DFT results

1. PrNi2Si2 (I4/mmm), (103) surface: r2SCAN meta-GGA (remark: on (103), nearest to Pr and Si) dissociative adsorption barrier of gas-phase NH3 (r2SCAN) 0.33 eV, activation barrier Ea for NH3(ads) dissociation calculated with the r2SCAN functional 1.18 eV, transition-state (TS) energy for NH3 splitting at the r2SCAN level 0.33 eV, DFT-r2SCAN energy of side-by-side NH3 dissociation products -0.53 eV
2. Fe2ThSi2 (No. 139), (001) face: r2SCAN meta-GGA (remark: on (001), with the saddle 0.17 eV below the gas) dissociative adsorption barrier of gas-phase NH3 (r2SCAN) 0.00 eV
3. CuZrGe2 (No. 129), (112) face: r2SCAN meta-GGA (remark: on (112), with the saddle 0.33 eV below the gas) dissociative adsorption barrier of gas-phase NH3 (r2SCAN) 0.00 eV
4. ScCuGe2 (P4/nmm), (001) surface: r2SCAN meta-GGA (remark: on the Sc side of (001), nearest to Ge and Sc) dissociative adsorption barrier of gas-phase NH3 (r2SCAN) 0.22 eV, activation barrier Ea for NH3(ads) dissociation calculated with the r2SCAN functional 1.24 eV, transition-state (TS) energy for NH3 splitting at the r2SCAN level 0.22 eV
5. CaGe (No. 62), (101) face: r2SCAN meta-GGA dissociative adsorption barrier of gas-phase NH3 (r2SCAN) 0.00 eV, activation barrier Ea for NH3(ads) dissociation calculated with the r2SCAN functional 0.58 eV, transition-state (TS) energy for NH3 splitting at the r2SCAN level -0.27 eV, r2SCAN-calculated energy of nondissociative adsorption of NH3 -0.84 eV, DFT-r2SCAN energy of side-by-side NH3 dissociation products -1.58 eV
6. ZrCuSi2 (P4/nmm), (111) surface: r2SCAN meta-GGA (remark: on (111), with the saddle 0.08 eV below the gas) dissociative adsorption barrier of gas-phase NH3 (r2SCAN) 0.00 eV
7. cubic antiperovskite ZnNi3N, (100) face: r2SCAN meta-GGA dissociative adsorption barrier of gas-phase NH3 (r2SCAN) 0.28 eV, activation barrier Ea for NH3(ads) dissociation calculated with the r2SCAN functional 1.36 eV, transition-state (TS) energy for NH3 splitting at the r2SCAN level 0.28 eV, r2SCAN-calculated energy of nondissociative adsorption of NH3 -1.09 eV, DFT-r2SCAN energy of side-by-side NH3 dissociation products -0.48 eV
8. CuThAsP (No. 129), (102) face: r2SCAN meta-GGA (remark: on (102), with the saddle 0.46 eV below the gas) dissociative adsorption barrier of gas-phase NH3 (r2SCAN) 0.00 eV
9. Zn2Ni3Sr (No. 191), (10-10) face: r2SCAN meta-GGA dissociative adsorption barrier of gas-phase NH3 (r2SCAN) 0.00 eV, activation barrier Ea for NH3(ads) dissociation calculated with the r2SCAN functional 0.30 eV, transition-state (TS) energy for NH3 splitting at the r2SCAN level -0.34 eV, r2SCAN-calculated energy of nondissociative adsorption of NH3 -0.65 eV, DFT-r2SCAN energy of side-by-side NH3 dissociation products -1.92 eV